With PBEsol, we obtain for AlCoCuTi(110) (P4mm) (6.0 Å thin film) a density of states within about 0.2 eV of the Fermi energy of 0.629 states/eV per atom.
With PBE, we obtain for L10 AuCu(110) (P4/mmm) (6.2 Å thin film) (remark: doubtful) a density of states within about 0.2 eV of the Fermi energy of 0.385 states/eV per atom.
With PBE+D3(BJ), we obtain for the (100) surface of epsilon-Cu3Sn (Pmmn) (6.4 Å film) a density of states within about 0.2 eV of the Fermi energy of 0.390 states/eV per atom.
Calculations on BiInNiZn (P3m1) with AM05 yield a density of states within about 0.2 eV of the Fermi energy of 0.397 states/eV per atom and an average Fermi velocity of 8.045 10⁵ m/s.
With LDA, we obtain for a sheet of HfSeTe (P3m1) (layer count 3) a density of states within about 0.2 eV of the Fermi energy of 0.210 states/eV per atom.
Calculations on ordered Hf0.5Ti0.5GeSi(110) (F222) (8.7 Å thin film) with LDA yield a density of states within about 0.2 eV of the Fermi energy of 0.544 states/eV per atom.
Calculations on CoRh(11-20) (P-6m2) (6.6 Å thin film) with PBE yield a density of states within about 0.2 eV of the Fermi energy of 1.299 states/eV per atom, a spin polarization near EF of -41.86 % and a largest local magnetic moment (spin contribution) of 2.086 μ_B.
Calculations on the (110) surface of rock-salt ZrN (Fm-3m) (19.3 Å film) with PBEsol yield a density of states within about 0.2 eV of the Fermi energy of 0.375 states/eV per atom.
Calculations on the (100) surface of GeAs (I4mm) (16.8 Å film) with PBE (remark: doubtful) yield a density of states within about 0.2 eV of the Fermi energy of 0.386 states/eV per atom.
With r²SCAN, we obtain for hexagonal molybdenum monophosphide a density of states within about 0.2 eV of the Fermi energy of 0.376 states/eV per atom and an average Fermi velocity of 6.360 10⁵ m/s.
With PBEsol, we obtain for GaNbSi2(001) (P2_1) (10.0 Å thin film) a density of states within about 0.2 eV of the Fermi energy of 0.407 states/eV per atom.
With PBEsol, we obtain for CNZr2(10-10) (R-3m) (5.7 Å thin film) a density of states within about 0.2 eV of the Fermi energy of 0.602 states/eV per atom.
Calculations on rock salt lanthanum monoarsenide(001) (15.5 Å thin film) with PBEsol (remark: doubtful) yield a density of states within about 0.2 eV of the Fermi energy of 0.068 states/eV per atom.
Calculations on C2SiW (P3m1) with PBE yield a density of states within about 0.2 eV of the Fermi energy of 0.380 states/eV per atom.
Calculations on NbRu2Ti (P4/mmm) with PBEsol yield a density of states within about 0.2 eV of the Fermi energy of 0.764 states/eV per atom.
Calculations on the (100) surface of In2Al5 (C2/m) (8.9 Å film) with LDA (remark: doubtful) yield a density of states within about 0.2 eV of the Fermi energy of 0.423 states/eV per atom.
Calculations on CN5Zr6(010) (Cmmm) (13.7 Å thin film) with PBEsol yield a density of states within about 0.2 eV of the Fermi energy of 0.286 states/eV per atom.
With PBE, we obtain for Al2Ru(10-10) (P-3m1) (4.9 Å thin film) a density of states within about 0.2 eV of the Fermi energy of 0.630 states/eV per atom.
Calculations on the (100) surface of MnP-type NiSi (Pnma) (13.0 Å film) with vdW-DF-C09 yield a density of states within about 0.2 eV of the Fermi energy of 0.443 states/eV per atom.
Calculations on the (10-10) surface of Fe2P-type Pt2Ge (P-62m) (11.8 Å film) with PBEsol yield a density of states within about 0.2 eV of the Fermi energy of 0.323 states/eV per atom.
Calculations on ScTaFe2 (Fm-3m) with LDA (VWN) (remark: doubtful) yield a density of states within about 0.2 eV of the Fermi energy of 0.319 states/eV per atom and an average Fermi velocity of 2.584 10⁵ m/s.
Calculations on L10 CuNi(101) (8.0 Å thin film) with PBE (remark: doubtful) yield a density of states within about 0.2 eV of the Fermi energy of 1.264 states/eV per atom.
With RPBE, we obtain for Ge2PbSi(11-20) (R3m) (8.5 Å thin film) (remark: doubtful) a density of states within about 0.2 eV of the Fermi energy of 0.242 states/eV per atom.
With PBEsol, we obtain for a (001)-oriented surface of ditantalum carbide (Ta2C) (Pbcn) (5.4 Å thin film) a density of states within about 0.2 eV of the Fermi energy of 0.843 states/eV per atom.
Calculations on theta-TaN (P-6m2) with PBE yield a density of states within about 0.2 eV of the Fermi energy of 0.034 states/eV per atom.
With optB88-vdW, we obtain for h-Al2Ti(010) (12.0 Å thin film) a density of states within about 0.2 eV of the Fermi energy of 0.457 states/eV per atom.
With PBE, we obtain for the (010) surface of NbWSi4 (P21/m) (9.1 Å film) a density of states within about 0.2 eV of the Fermi energy of 0.560 states/eV per atom.
With PBE, we obtain for the (11-20) surface of TiHfCN (R3m) (4.7 Å film) a density of states within about 0.2 eV of the Fermi energy of 0.343 states/eV per atom.
Calculations on Mo3V(010) (Cmmm) (8.8 Å thin film) with PBE yield a density of states within about 0.2 eV of the Fermi energy of 0.851 states/eV per atom.
Calculations on MoN2V(10-10) (P6_3/mmc) (4.8 Å thin film) with LDA yield a density of states within about 0.2 eV of the Fermi energy of 0.574 states/eV per atom.
With PBE, we obtain for the (010) surface of Hf4ZnSn (C2/m) (5.4 Å film) a density of states within about 0.2 eV of the Fermi energy of 1.034 states/eV per atom.
Calculations on CHf4N(010) (Cmmm) (11.3 Å thin film) with PBEsol yield a density of states within about 0.2 eV of the Fermi energy of 0.712 states/eV per atom.